Computed values

compound & method & result \\
\hline
substitutional Rh on the Ta site 3.3 Å below the N-terminated ε-TaN(10-11) surface & rev-vdW-DF2 & vertical position of Rh above the clean surface's outermost atoms -2.98 Å; off-centre displacement of the rhodium atom 0.43 Å; Rh–N NN distance 2.07 Å; Rh–Ta NN distance 2.51 Å; Bader net atomic charge Q(Rh) -0.02 e; maximum host-atom displacement 0.09 Å \\
substitutional Rh on one Al site 1.1 Å below the Al-terminated Al$_{3}$Ta(110) surface & rev-vdW-DF2 & vertical position of Rh above the clean surface's outermost atoms -1.10 Å; off-centre displacement of the rhodium atom 0.05 Å; Rh–Al NN distance 2.62 Å; Rh–Ta NN distance 2.84 Å; Bader net atomic charge Q(Rh) -1.89 e; maximum host-atom displacement 0.16 Å \\